Calculated properties

At the DFT (r2SCAN) level, SrMnCrO4 (P21/m) shows a lead of parallel spins over the best other order of -47 meV per magnetic atom.

At the r2SCAN+U+rVV10 level, Ca2MoCl6 (Pmma) shows a lead of parallel spins over the best other order of -268 meV per magnetic atom.

According to r2SCAN+rVV10, V2PO4N (Cc) has a lead of parallel spins over the best other order of -64 meV per magnetic atom.

At the r2SCAN+rVV10 level, manganese oxyhydroxide (Pmn21) shows a lead of parallel spins over the best other order of -65.7 meV per magnetic atom.

According to DFT (r2SCAN), Tl2CuO4 (Cmce) has a lead of parallel spins over the best other order of -106 meV per magnetic atom.

According to r2SCAN+U, FeScO2(OH)2 (Cc) has a lead of parallel spins over the best other order of -90 meV per magnetic atom.

At the r2SCAN+U level, RbCuCoF6 (Cc) shows a lead of parallel spins over the best other order of -35 meV per magnetic atom.

According to r2SCAN+U+rVV10, CrVSCl3 (C2/c) has a lead of parallel spins over the best other order of -60 meV per magnetic atom.

At the DFT (r2SCAN) level, La2GaGe2 (Amm2) shows a lead of parallel spins over the best other order of 21 meV per magnetic atom.

At the DFT (r2SCAN) level, GdYbLuO4 (Pmc21) shows a lead of parallel spins over the best other order of 0.0 meV per magnetic atom.

At the DFT (r2SCAN) level, Sr2Mn2CuP2N (Immm) shows a lead of parallel spins over the best other order of -501 meV per magnetic atom.

According to DFT (r2SCAN), Cs2CdPdCl6 (Fm-3m) has a lead of parallel spins over the best other order of -110 meV per magnetic atom.

According to r2SCAN+U, K2NiF5 (P4/mmm) has a lead of parallel spins over the best other order of -81 meV per magnetic atom.

According to r2SCAN+U, Mn4Al5Cr3O16 (P2) has a lead of parallel spins over the best other order of -25 meV per magnetic atom.

According to r2SCAN+U, Li2FeAlO4 (C2221) has a lead of parallel spins over the best other order of -5 meV per magnetic atom.

According to r2SCAN+U, Fe2OCl2 (Fddd) has a lead of parallel spins over the best other order of -50 meV per magnetic atom.

According to DFT (r2SCAN), UPt2 (I4/mmm) has a lead of parallel spins over the best other order of -38 meV per magnetic atom.

At the r2SCAN+rVV10 level, NiCr2S2Cl4 (P-1) (remark: the magnetic order is undecided) shows a lead of parallel spins over the best other order of -42 meV per magnetic atom.

According to r2SCAN+U, CoVO3F (P21/m) has a lead of parallel spins over the best other order of -1 meV per magnetic atom.

According to DFT (r2SCAN), Mn2OSe (P-4m2) has a lead of parallel spins over the best other order of -315 meV per magnetic atom.

At the r2SCAN+U level, manganese(III) fluoride (P21/c) shows a lead of parallel spins over the best other order of 10 meV per magnetic atom.

According to r2SCAN+U, CrVO3F (P21) has a lead of parallel spins over the best other order of 11 meV per magnetic atom.

At the r2SCAN+U level, CoMnO2 (Pna21) shows a lead of parallel spins over the best other order of -111 meV per magnetic atom.

According to r2SCAN+U, LiAgV2Cl6 (R3) has a lead of parallel spins over the best other order of -5 meV per magnetic atom.